The reaction Hf(NMe2)4 → C8H23HfN4* + H* (by C-H scission; Hf(NMe2)4 = tetrakis(dimethylamido)hafnium) at a full inhibitor layer of ethanol (bound by EtOH → C2H5O* + ½ H2; 5.7 per nm²), less one molecule per cell, on Ru(0001) (clean surface) (1.57 nm² cell) was studied in rev-vdW-DF2//r2SCAN+rVV10 (remark: not checked against measurements; the inhibitors move aside, over an unknown barrier), where its reaction energy (from the separated reactants to the adsorbed products) equals -0.18 eV.
Within rev-vdW-DF2//r2SCAN+rVV10, the reaction [C6H5N]H* + Mo(NMe2)4 → [C6H5N]Mo(NMe2)3* + HNMe2 (Mo(NMe2)4 = tetrakis(dimethylamido)molybdenum) at a full inhibitor layer of aniline (bound by aniline → C6H6N* + ½ H2; 2.6 per nm²), less one molecule per cell, on Mo(110) (clean surface) (1.54 nm² cell) (remark: not checked against measurements) is found to have a reaction energy (from the separated reactants to the adsorbed products) of -0.79 eV and a reaction energy (from the separated reactants to the separated products) of -0.60 eV.
The reaction O-H* + CCTBA → O-Co2(CO)6(C6H10·H)* (CCTBA = dicobalt hexacarbonyl tert-butylacetylene) on amorphous SiO2 with 4.1×10¹⁴ OH/cm² (1.45 nm² cell) was studied in optB88-vdW//r2SCAN+rVV10 (remark: not checked against measurements; one patch of a glass that a learned potential made; the reference surface relaxed to a lower form; the slab has a lower form), where its reaction energy (from the separated reactants to the adsorbed products) equals -0.70 eV.